{"compound": "As2SeTe2", "space_group": "R-3m", "method": "RPA@r2SCAN", "enthalpy of formation [eV/atom]": 0.0}
{"compound": "TiWMn₄", "space_group": "P3̄m1", "method": "r²SCAN", "remark": "doubtful: a missing or small moment may come from starting with too little spin, or none", "enthalpy of formation [eV/atom]": 0.1}
{"compound": "SrB₂PtO₆", "space_group": "R3̄", "method": "HSE06", "enthalpy of formation [eV/atom]": -2.1}
{"compound": "NbIr₂Co", "space_group": "Cmcm", "method": "MACE-MPA-0 (machine-learned potential)", "enthalpy of formation [eV/atom]": -0.4}
{"compound": "MnCo₂Se₄", "space_group": "C2/m", "method": "PBEsol", "enthalpy of formation [eV/atom]": -0.4}
{"compound": "Ti₃Co₃RuAl", "space_group": "C222₁", "method": "PBEsol", "enthalpy of formation [eV/atom]": -0.6}
{"compound": "tetragonal YSi₂", "method": "r2SCAN+SOC", "enthalpy of formation [eV/atom]": -0.6}
{"compound": "Sr₂SiO₄", "space_group": "I4/mmm", "method": "MACE-MPA-0+D3(BJ) (machine-learned potential)", "enthalpy of formation [eV/atom]": -3.1, "experiment": "Sr2SiO4 (phase not stated): formation enthalpy -2304.5 kJ/mol (298 K)"}